DFT results

[DFT-r2SCAN] Rh₂BeAl (space group P4/mmm), (102) facet: E_surf = 2.4 J/m²
[DFT-HSE06] In₂UO₆ (space group P321): computed bandgap energy = 3.8 eV
[DFT-r2SCAN] KTiCd₅ (space group P3m1): maximum local magnetic moment = 0.82 Bohr magnetons, Js = 0.00 T, spin polarization ratio at the Fermi energy (absolute value) = 1 %
[PBEsol+DMFT at 600 K with a fixed double counting] V₃Mn₄Ga (space group P4/mmm), double counting: fixed, kelvin: 600: percentage of magnetic-ion-derived states at the poorer edge of the DMFT gap Eg, reported as 0 if Eg is zero or set by a wide band = 0.00 %
[HSEsol] LiAg₂F₆ (space group Pc): formation enthalpy = -1.5 eV/atom
[r2SCAN+rVV10] CoAlCrBSe₆ (space group C2/m): average volume per atom = 19 Å3/atom
[r2SCAN+DMFT at 600 K with a fixed double counting] Y2Co3Ni (space group R-3m), double counting: fixed, bands: r2scan, kelvin: 600: percentage of magnetic-ion-derived states at the poorer edge of the DMFT gap Eg, reported as 0 if Eg is zero or set by a wide band = 0.00 %
[DFT-r2SCAN] LiCrS₂ (space group P6₃mc): maximum local magnetic moment = 2.74 Bohr magnetons, Js = 0.00 T, min(E_non-FM) − EFM = -7 meV per magnetic atom; vs experimental value: LiCrS2 (P-3m1): ordered moment = 2.26 μB (for Cr, powder neutron diffraction)